Simulation summary

formula	symmetry	case	method	remark	result
LiBiTi2O6	P4/mmm	-	DFT-r2SCAN	doubtful	hole effective mass (harmonic mean over directions) 1.435 m_e
InGa5Al2N8	I-4m2	-	MACE-MPA-0+D3(BJ) (machine-learned potential)	-	cell volume per atom 11.7 A^3/atom
ZnHgSTe	R3m	-	DFT-PBE	-	lowest optical phonon frequency at Γ (imaginary shown as negative) 22.38 cm⁻¹
K2Hg2AsSb	P-6m2	-	DFT-PBE	-	cell volume per atom 34.5 A^3/atom
SnWO5	Pm	-	DFT-r2SCAN	doubtful	hole effective mass (harmonic mean over directions) 2.148 m_e
Ge2TiSbTe5	P3m1	-2% uniaxial strain along [11-20]	rev-vdW-DF2	-	maximum spin magnetic moment on a single atom 0.792 μ_B; strain energy 2.194 meV/atom; uniaxial stress (tension positive) -1.131 GPa
Rb2SbBr6	Fm-3m	-3% biaxial strain in the (001) plane	DFT-PBEsol	-	mass density 4.408 g/cm³; nearest-neighbor distance averaged over all atoms 2.885 Å; shortest Sb–X distance (X in the first shell) 2.660 Å; longest Sb bond length in the first coordination shell 2.693 Å; out-of-plane strain ε⊥ for the (001) orientation 3.365 %
Pb2GeSiO8	I-4	-	SevenNet-l3i5 (machine-learned potential)	-	elastic stiffness c44 17.23 GPa; ν_VRH 0.385; vL (polycrystal) 4.304 km s⁻¹; transverse acoustic velocity vT in polycrystalline form 1.859 km s⁻¹; ΘD (elastic) 276.5 K
MgSnCd2O4	C2/m	at 12 GPa	DFT-PBE	-	cell volume per atom 12.3 A^3/atom
Sc2YAlO6	P-6m2	-	SevenNet-0 (machine-learned potential)	-	GH 52.52 GPa; E_VRH 141.3 GPa; elastic stiffness c11 219.2 GPa; elastic stiffness c12 144.1 GPa; elastic stiffness c13 98.02 GPa; elastic stiffness c33 247.4 GPa
Ag5CuSn2	Pmm2	-	PBE+D3(BJ)	-	density of states within about 0.2 eV of the Fermi energy 0.287 states/eV per atom
sodium oxide	Pn-3m	in the Ag2O lattice	DFT-HSE06	-	computed E_gap 1.96 eV
Co3NiSi2	Amm2	in the Co3NiAl2 lattice	DFT-PBE	-	net spin moment 0.46 μB/atom
Hf5C4N	R-3m	-	MACE-MPA-0 (machine-learned potential)	-	lowest optical phonon frequency at Γ (imaginary shown as negative) 74.00 cm⁻¹
MnCo2Ni	P4mm	-	DFT-PBE	-	intraband plasma frequency ωp (E ∥ c) 3.681 eV; ρ0λ averaged over transport directions 7.305 10⁻¹⁶ Ω m²; ρλ perpendicular to the c-axis 6.183 10⁻¹⁶ Ω m²; ρλ figure of merit for c-axis transport 11.46 10⁻¹⁶ Ω m²
NiCoO2	R-3m	+1.5% (0001) biaxial strain	MACE-MPA-0 (machine-learned potential)	-	strain energy 3.004 meV/atom; average in-plane stress (σxx + σyy)/2 (tensile > 0) 2.814 GPa